Ni2Si (Pnma): calculated and measured properties

Thermal expansion at 300 K: calculated: r²SCAN 10.9 10⁻⁶/K | measured: 16.5 10⁻⁶/K (298 K)